Relaxed structures from a DFT study of Ti on Ge's site at the 30° Shockley partial in Ge (Fd-3m)

They can include metastable forms and reference structures, such as a clean host or a free molecule. Learned potentials proposed many of the starting structures, and made any amorphous part.

The defect in the dipole's cell (Ge575Ti, charge -1, net moment 1 μB), relaxed in r2SCAN:
576
Lattice="21.4749 -19.7064 0.976 20.3655 19.7064 -0.8394 0 0 16.0607" pbc="T T T"
Ge 12.515 9.422 -0.331
Ge 28.771 10.249 -0.283
Ge 17.224 6.145 -0.163
Ge 26.493 6.957 -0.196
Ge 26.472 9.407 -0.202
Ge 14.855 10.236 -0.211
Ge 14.884 12.706 -0.184
Ge 21.94 2.859 -0.059
Ge 17.278 3.686 -0.096
Ge 24.242 3.686 -0.091
Ge 24.186 6.138 -0.142
Ge 19.546 6.959 -0.136
Ge 19.526 9.417 -0.149
Ge 21.846 10.235 -0.147
Ge 21.854 12.693 -0.114
Ge 17.224 13.517 -0.12
Ge 24.17 13.512 -0.143
Ge 24.207 15.97 -0.075
Ge 17.289 15.979 -0.04
Ge 19.627 16.809 -0.019
Ge 19.743 -0.417 0.082
Ge 15.197 0.404 0.071
Ge 22.042 0.403 0.054
Ge 24.548 -3.677 0.25
Ge 12.933 -0.432 0.152
Ge 12.968 -2.903 0.285
Ge 26.876 -2.918 0.256
Ge 29.342 -6.992 0.445
Ge 10.747 -6.305 0.458
Ge 31.674 -6.1 0.549
Ge 10.74 -3.899 0.458
Ge 31.762 -3.597 0.511
Ge 8.41 -7.026 0.583
Ge 6.143 -2.896 0.702
Ge 34.102 -2.844 0.924
Ge 6.203 -0.41 0.879
Ge 3.947 0.428 0.978
Ge 41.294 -0.424 1.112
Ge 39.009 0.417 1.173
Ge 4.233 2.887 1.205
Ge 6.602 3.688 1.284
Ge 34.272 -0.388 1.354
Ge 6.649 6.155 1.373
Ge 34.56 3.763 1.493
Ge 34.582 6.202 1.537
Ge 9.003 6.926 1.593
Ge 32.256 2.988 1.71
Ge 13.712 6.136 1.75
Ge 29.956 7.004 1.666
Ge 29.943 9.444 1.692
Ge 11.353 10.263 1.654
Ge 9.598 -0.655 1.793
Ge 11.434 2.809 1.755
Ge 13.753 3.67 1.832
Ge 27.708 3.69 1.847
Ge 27.665 6.145 1.798
Ge 16.04 6.959 1.829
Ge 16.03 9.423 1.811
Ge 25.314 10.225 1.816
Ge 25.315 12.675 1.844
Ge 18.456 2.862 1.935
Ge 25.412 2.862 1.915
Ge 20.769 3.681 1.936
Ge 20.712 6.137 1.88
Ge 23.025 6.956 1.866
Ge 23.002 9.41 1.856
Ge 18.359 10.238 1.856
Ge 18.378 12.7 1.891
Ge 20.703 13.52 1.904
Ge 30.087 -0.41 2.001
Ge 25.549 0.405 1.988
Ge 20.757 15.978 1.981
Ge 23.079 16.807 1.958
Ge 16.284 -0.421 2.132
Ge 23.247 -0.42 2.052
Ge 11.747 0.381 2.132
Ge 18.583 0.407 2.087
Ge 18.764 -16.816 2.193
Ge 21.087 -15.985 2.173
Ge 21.139 -13.526 2.248
Ge 21.046 -3.69 2.216
Ge 16.417 -2.877 2.223
Ge 23.349 -2.874 2.218
Ge 16.524 -12.69 2.305
Ge 23.465 -12.705 2.265
Ge 16.524 -10.239 2.332
Ge 23.484 -10.244 2.296
Ge 18.835 -9.42 2.293
Ge 25.813 -9.427 2.346
Ge 18.812 -6.966 2.279
Ge 25.803 -6.963 2.321
Ge 14.171 -6.168 2.345
Ge 21.123 -6.147 2.267
Ge 14.126 -3.713 2.29
Ge 28.082 -3.688 2.312
Ge 32.236 0.629 2.349
Ge 28.139 -6.154 2.411
Ge 9.58 -3.012 2.431
Ge 30.412 -2.836 2.395
Ge 30.503 -10.3 2.532
Ge 11.895 -9.464 2.454
Ge 11.881 -7.025 2.478
Ge 32.85 -6.956 2.586
Ge 7.256 -6.22 2.61
Ge 7.277 -3.781 2.654
Ge 35.201 -6.171 2.795
Ge 7.578 0.375 2.803
Ge 35.281 -3.706 2.901
Ge 37.635 -2.898 2.965
Ge 2.832 -0.426 2.979
Ge 0.548 0.418 3.04
Ge 37.897 -0.436 3.178
Ge 35.64 0.401 3.275
Ge 7.801 2.823 3.274
Ge 35.699 2.886 3.448
Ge 10.179 6.072 3.635
Ge 33.427 7.007 3.564
Ge 10.174 3.578 3.692
Ge 31.096 3.876 3.683
Ge 31.09 6.284 3.686
Ge 12.513 6.935 3.732
Ge 12.519 9.42 3.69
Ge 28.788 10.233 3.73
Ge 26.505 6.963 3.814
Ge 26.478 9.414 3.811
Ge 14.856 10.238 3.81
Ge 14.879 12.709 3.842
Ge 14.947 2.853 3.883
Ge 28.866 2.88 3.854
Ge 17.269 3.679 3.92
Ge 24.25 3.684 3.919
Ge 17.217 6.139 3.853
Ge 24.196 6.14 3.87
Ge 19.539 6.957 3.878
Ge 19.525 9.416 3.865
Ge 21.845 10.239 3.865
Ge 21.862 12.696 3.897
Ge 17.219 13.517 3.905
Ge 24.181 13.514 3.869
Ge 24.23 15.973 3.934
Ge 28.903 0.408 3.982
Ge 21.947 2.862 3.954
Ge 17.286 15.978 3.995
Ge 19.618 16.809 4.009
Ge 19.79 -0.414 4.084
Ge 26.636 -0.422 4.052
Ge 15.069 0.401 4.119
Ge 22.09 0.408 4.056
Ge 22.22 -16.816 4.173
Ge 17.635 -15.979 4.226
Ge 24.56 -15.985 4.197
Ge 17.582 -3.696 4.235
Ge 24.559 -3.694 4.237
Ge 19.881 -2.87 4.208
Ge 12.763 -0.458 4.23
Ge 17.672 -13.523 4.293
Ge 24.62 -13.523 4.277
Ge 19.987 -12.7 4.265
Ge 26.961 -12.711 4.345
Ge 19.995 -10.242 4.297
Ge 15.365 -9.425 4.349
Ge 22.315 -9.423 4.3
Ge 15.344 -6.974 4.341
Ge 22.294 -6.964 4.285
Ge 17.649 -6.15 4.288
Ge 24.618 -6.153 4.313
Ge 12.966 -2.906 4.305
Ge 26.883 -2.871 4.28
Ge 13.067 -10.268 4.43
Ge 26.988 -10.241 4.37
Ge 29.33 -9.433 4.498
Ge 29.335 -6.948 4.451
Ge 10.699 -6.176 4.483
Ge 31.675 -6.096 4.549
Ge 10.68 -3.713 4.489
Ge 31.686 -3.6 4.479
Ge 8.406 -7.026 4.599
Ge 6.188 -2.926 4.707
Ge 6.4 -0.459 4.825
Ge 34.081 -2.861 4.884
Ge 4.099 0.409 4.942
Ge 32.307 0.629 4.917
Ge 41.231 -0.424 5.175
Ge 38.945 0.416 5.249
Ge 4.256 2.879 5.208
Ge 34.449 -0.425 5.254
Ge 6.617 3.681 5.279
Ge 6.658 6.152 5.377
Ge 34.583 3.774 5.476
Ge 34.59 6.21 5.547
Ge 32.288 2.982 5.592
Ge 9.004 6.94 5.597
Ge 29.951 7.012 5.733
Ge 29.942 9.449 5.734
Ge 11.347 10.272 5.665
Ge 11.405 2.787 5.786
Ge 13.703 6.122 5.771
Ge 27.659 6.153 5.82
Ge 16.035 6.949 5.846
Ge 16.031 9.414 5.825
Ge 25.313 10.223 5.831
Ge 30.259 -0.373 5.918
Ge 18.458 2.865 5.946
Ge 25.408 2.866 5.935
Ge 13.737 3.65 5.854
Ge 20.768 3.685 5.947
Ge 27.702 3.699 5.859
Ge 20.713 6.14 5.89
Ge 23.023 6.964 5.871
Ge 22.999 9.415 5.867
Ge 18.361 10.23 5.871
Ge 18.385 12.692 5.903
Ge 25.309 12.672 5.865
Ge 20.711 13.516 5.916
Ge 20.775 15.975 5.989
Ge 23.097 16.808 5.965
Ge 16.318 -0.422 6.095
Ge 23.221 -0.418 6.099
Ge 18.607 0.411 6.066
Ge 25.513 0.409 6.057
Ge 18.755 -16.816 6.218
Ge 21.08 -15.982 6.196
Ge 21.063 -3.689 6.223
Ge 16.41 -2.878 6.228
Ge 23.378 -2.873 6.226
Ge 21.135 -13.522 6.267
Ge 16.53 -12.684 6.314
Ge 23.461 -12.698 6.284
Ge 16.527 -10.235 6.346
Ge 23.484 -10.236 6.314
Ge 18.838 -9.417 6.31
Ge 18.811 -6.963 6.299
Ge 25.807 -6.953 6.342
Ge 21.124 -6.146 6.287
Ge 14.124 -3.717 6.311
Ge 28.1 -3.659 6.328
Ge 11.573 0.353 6.257
Ge 11.895 -9.467 6.441
Ge 25.816 -9.42 6.366
Ge 11.885 -7.031 6.441
Ge 14.176 -6.17 6.353
Ge 28.142 -6.131 6.429
Ge 30.438 -2.807 6.408
Ge 30.494 -10.277 6.537
Ge 32.836 -6.947 6.604
Ge 7.249 -6.225 6.631
Ge 9.548 -3.001 6.582
Ge 7.255 -3.789 6.704
Ge 35.184 -6.159 6.816
Ge 35.226 -3.688 6.915
Ge 2.902 -0.423 6.936
Ge 7.391 0.413 6.928
Ge 37.59 -2.887 6.98
Ge 0.616 0.42 7.01
Ge 37.744 -0.416 7.241
Ge 9.527 -0.649 7.258
Ge 7.765 2.846 7.307
Ge 35.44 0.446 7.357
Ge 35.654 2.913 7.472
Ge 10.169 6.082 7.647
Ge 33.431 7.01 7.578
Ge 10.155 3.588 7.709
Ge 31.153 3.697 7.682
Ge 31.137 6.16 7.691
Ge 12.507 6.939 7.746
Ge 12.516 9.423 7.7
Ge 28.771 10.251 7.746
Ge 26.493 6.96 7.834
Ge 26.472 9.409 7.828
Ge 14.856 10.235 7.819
Ge 14.884 12.705 7.846
Ge 29.068 0.443 7.943
Ge 14.963 2.852 7.896
Ge 28.864 2.89 7.865
Ge 17.278 3.686 7.934
Ge 24.233 3.705 7.922
Ge 17.225 6.144 7.869
Ge 24.181 6.153 7.879
Ge 19.547 6.959 7.894
Ge 19.528 9.417 7.882
Ge 21.847 10.235 7.884
Ge 21.856 12.693 7.917
Ge 17.225 13.517 7.908
Ge 24.171 13.512 7.888
Ge 26.755 -0.404 8.04
Ge 21.936 2.864 7.966
Ge 17.296 15.978 7.984
Ge 24.211 15.969 7.957
Ge 19.632 16.809 8.008
Ge 19.736 -0.414 8.107
Ge 15.197 0.403 8.101
Ge 22.033 0.408 8.079
Ge 22.237 -16.814 8.181
Ge 17.613 -15.982 8.246
Ge 24.575 -15.986 8.201
Ge 17.572 -3.694 8.241
Ge 19.869 -2.87 8.208
Ge 12.933 -0.433 8.183
Ge 17.661 -13.523 8.311
Ge 24.628 -13.524 8.285
Ge 19.98 -12.701 8.284
Ge 19.996 -10.241 8.313
Ge 22.316 -9.42 8.319
Ge 22.301 -6.959 8.302
Ge 17.638 -6.149 8.304
Ge 24.626 -6.143 8.335
Ge 24.565 -3.681 8.258
Ge 12.965 -2.903 8.317
Ge 26.893 -2.858 8.291
Ge 26.968 -12.717 8.355
Ge 13.05 -10.249 8.446
Ge 26.989 -10.244 8.387
Ge 15.36 -9.43 8.365
Ge 15.333 -6.979 8.359
Ge 29.326 -9.424 8.515
Ge 29.322 -6.935 8.484
Ge 10.747 -6.305 8.489
Ge 10.738 -3.898 8.489
Ge 31.659 -3.593 8.52
Ge 8.41 -7.025 8.613
Ge 31.663 -6.09 8.572
Ge 6.145 -2.896 8.733
Ge 34.039 -2.836 8.921
Ge 6.204 -0.41 8.91
Ge 3.948 0.429 9.009
Ge 41.295 -0.424 9.142
Ge 39.01 0.418 9.204
Ge 4.234 2.888 9.235
Ge 6.603 3.69 9.315
Ge 34.262 -0.386 9.379
Ge 6.649 6.158 9.403
Ge 34.56 3.767 9.523
Ge 34.583 6.205 9.567
Ge 9 6.938 9.613
Ge 32.254 2.998 9.74
Ge 29.956 7.008 9.697
Ge 29.943 9.447 9.722
Ge 11.349 10.272 9.677
Ge 9.599 -0.655 9.824
Ge 11.435 2.808 9.785
Ge 13.713 6.136 9.78
Ge 27.666 6.152 9.83
Ge 16.03 9.423 9.841
Ge 25.315 10.225 9.847
Ge 25.4 2.901 9.925
Ge 13.754 3.67 9.863
Ge 27.707 3.698 9.884
Ge 20.712 6.137 9.91
Ge 16.041 6.959 9.86
Ge 23.025 6.957 9.896
Ge 23.002 9.41 9.887
Ge 18.36 10.238 9.886
Ge 18.378 12.699 9.92
Ge 25.315 12.675 9.875
Ge 20.704 13.519 9.934
Ge 30.085 -0.398 10.043
Ge 25.522 0.463 9.995
Ge 18.457 2.862 9.965
Ge 20.769 3.681 9.967
Ge 20.758 15.977 10.01
Ge 23.08 16.807 9.988
Ge 23.238 -0.409 10.073
Ge 18.583 0.408 10.117
Ge 18.765 -16.815 10.223
Ge 21.088 -15.983 10.203
Ge 21.04 -3.687 10.222
Ge 23.339 -2.866 10.221
Ge 16.284 -0.421 10.162
Ge 11.748 0.381 10.163
Ge 21.14 -13.524 10.279
Ge 16.524 -12.687 10.336
Ge 23.466 -12.703 10.296
Ge 23.484 -10.24 10.33
Ge 18.836 -9.418 10.323
Ge 18.814 -6.964 10.31
Ge 21.126 -6.143 10.301
Ge 14.126 -3.713 10.321
Ge 16.417 -2.877 10.253
Ge 16.525 -10.237 10.362
Ge 25.813 -9.422 10.382
Ge 25.804 -6.956 10.366
Ge 14.172 -6.167 10.376
Ge 28.052 -3.651 10.368
Ge 32.235 0.642 10.376
Ge 30.497 -10.283 10.547
Ge 11.895 -9.463 10.485
Ge 11.882 -7.024 10.509
Ge 28.13 -6.124 10.47
Ge 9.581 -3.012 10.464
Ge 30.395 -2.822 10.457
Ge 32.842 -6.946 10.618
Ge 7.256 -6.22 10.641
Ge 7.278 -3.781 10.687
Ge 35.195 -6.165 10.817
Ge 7.579 0.375 10.834
Ge 35.266 -3.698 10.896
Ge 37.627 -2.897 10.973
Ge 2.832 -0.426 11.009
Ge 0.548 0.418 11.07
Ge 37.893 -0.437 11.205
Ge 35.634 0.399 11.305
Ge 7.801 2.824 11.304
Ge 35.697 2.885 11.476
Ge 33.427 7.008 11.595
Ge 10.173 3.583 11.718
Ge 31.091 3.879 11.715
Ge 10.178 6.079 11.659
Ge 31.089 6.286 11.717
Ge 12.515 9.424 11.716
Ge 12.512 6.939 11.759
Ge 26.505 6.964 11.848
Ge 26.478 9.415 11.843
Ge 14.853 10.242 11.836
Ge 28.789 10.233 11.762
Ge 14.949 2.853 11.915
Ge 28.865 2.873 11.889
Ge 17.218 6.139 11.884
Ge 24.196 6.141 11.901
Ge 19.541 6.956 11.91
Ge 19.525 9.416 11.896
Ge 21.846 10.235 11.898
Ge 14.875 12.715 11.867
Ge 21.861 12.694 11.929
Ge 17.217 13.519 11.931
Ge 24.18 13.513 11.9
Ge 26.586 -0.368 12.03
Ge 28.885 0.398 12.022
Ge 21.948 2.862 11.984
Ge 17.271 3.679 11.952
Ge 24.25 3.687 11.952
Ge 17.276 15.98 12.014
Ge 24.228 15.972 11.965
Ge 19.612 16.808 12.033
Ge 19.791 -0.413 12.113
Ge 22.09 0.408 12.088
Ge 22.22 -16.816 12.203
Ge 24.56 -15.984 12.227
Ge 24.52 -3.672 12.236
Ge 19.891 -2.869 12.232
Ge 15.072 0.4 12.15
Ge 17.633 -15.98 12.256
Ge 17.671 -13.522 12.323
Ge 24.621 -13.523 12.307
Ge 19.986 -12.699 12.296
Ge 19.996 -10.24 12.327
Ge 22.315 -9.419 12.333
Ge 22.303 -6.958 12.319
Ge 17.65 -6.149 12.318
Ge 17.59 -3.695 12.261
Ge 12.97 -2.905 12.338
Ge 26.785 -2.776 12.281
Ge 12.765 -0.457 12.262
Ge 26.961 -12.708 12.376
Ge 26.991 -10.237 12.404
Ge 15.366 -9.424 12.379
Ge 15.346 -6.974 12.371
Ge 24.623 -6.135 12.355
Ge 13.068 -10.268 12.46
Ge 29.335 -9.431 12.522
Ge 29.329 -6.948 12.516
Ge 10.7 -6.176 12.514
Ge 10.683 -3.713 12.521
Ge 31.728 -3.582 12.534
Ge 8.407 -7.026 12.63
Ge 31.674 -6.084 12.581
Ge 6.186 -2.926 12.739
Ge 34.112 -2.86 12.899
Ge 6.4 -0.459 12.855
Ge 32.296 0.635 12.937
Ge 4.099 0.408 12.972
Ge 41.228 -0.425 13.203
Ge 4.255 2.878 13.238
Ge 34.437 -0.423 13.282
Ge 38.941 0.414 13.277
Ge 6.616 3.681 13.309
Ge 6.658 6.151 13.406
Ge 34.583 3.774 13.505
Ge 32.288 2.985 13.621
Ge 34.591 6.21 13.576
Ge 9.005 6.938 13.624
Ge 11.348 10.274 13.694
Ge 11.403 2.791 13.815
Ge 13.701 6.124 13.8
Ge 29.951 7.011 13.765
Ge 29.943 9.448 13.766
Ge 30.27 -0.414 13.946
Ge 13.737 3.652 13.883
Ge 27.702 3.696 13.892
Ge 20.714 6.137 13.923
Ge 27.66 6.149 13.852
Ge 16.033 6.951 13.875
Ge 23.027 6.955 13.908
Ge 16.027 9.417 13.854
Ge 23.001 9.409 13.901
Ge 18.359 10.232 13.901
Ge 25.313 10.222 13.863
Ge 18.382 12.694 13.932
Ge 25.309 12.671 13.896
Ge 20.708 13.516 13.946
Ge 18.462 2.862 13.978
Ge 25.408 2.865 13.97
Ge 20.773 3.682 13.98
Ge 20.766 15.976 14.018
Ge 23.09 16.808 13.994
Ge 16.323 -0.422 14.127
Ge 23.223 -0.419 14.129
Ge 18.612 0.408 14.099
Ge 25.513 0.412 14.087
Ge 18.752 -16.819 14.248
Ge 21.077 -15.985 14.226
Ge 21.132 -13.526 14.298
Ge 16.53 -12.684 14.345
Ge 23.458 -12.703 14.314
Ge 23.48 -10.243 14.345
Ge 18.838 -9.417 14.34
Ge 18.813 -6.963 14.329
Ge 21.125 -6.144 14.318
Ge 14.132 -3.716 14.342
Ge 21.064 -3.687 14.255
Ti 28.161 -3.594 14.271
Ge 16.422 -2.878 14.26
Ge 23.373 -2.874 14.259
Ge 11.573 0.355 14.286
Ge 16.527 -10.235 14.376
Ge 25.807 -9.422 14.396
Ge 25.826 -6.958 14.377
Ge 14.178 -6.17 14.384
Ge 11.896 -9.468 14.472
Ge 11.886 -7.031 14.472
Ge 28.154 -6.132 14.51
Ge 30.557 -2.834 14.526
Ge 30.497 -10.283 14.563
Ge 32.839 -6.946 14.632
Ge 9.548 -3.001 14.612
Ge 7.248 -6.226 14.662
Ge 7.255 -3.789 14.734
Ge 35.185 -6.158 14.846
Ge 35.239 -3.687 14.943
Ge 37.596 -2.888 15.007
Ge 2.9 -0.424 14.966
Ge 0.614 0.418 15.04
Ge 7.391 0.413 14.958
Ge 9.528 -0.649 15.287
Ge 37.741 -0.418 15.27
Ge 7.764 2.846 15.337
Ge 35.436 0.444 15.384
Ge 35.653 2.911 15.501
Ge 33.429 7.006 15.608
Ge 10.154 3.589 15.739
Ge 31.149 3.687 15.713
Ge 10.168 6.083 15.679
Ge 31.137 6.152 15.723
Ge 12.506 6.939 15.777
Ge 14.963 2.853 15.926
Ge 28.863 2.867 15.892
Ge 29.058 0.415 15.959
Ge 26.748 -0.453 16.065
Ge 22.235 -16.816 16.21
Ge 24.573 -15.988 16.231
Ge 19.882 -2.872 16.249
Ge 17.612 -15.985 16.276
Ge 17.66 -13.526 16.341
Ge 24.627 -13.526 16.315
Ge 19.978 -12.704 16.314
Ge 19.994 -10.245 16.343
Ge 22.313 -9.423 16.348
Ge 22.302 -6.964 16.331
Ge 17.638 -6.15 16.335
Ge 17.581 -3.694 16.278
Ge 26.968 -12.719 16.384
Ge 26.994 -10.247 16.413
Ge 15.36 -9.431 16.395
Ge 15.333 -6.98 16.389
Ge 24.62 -6.141 16.357
Ge 13.05 -10.252 16.476
Ge 29.344 -9.46 16.561
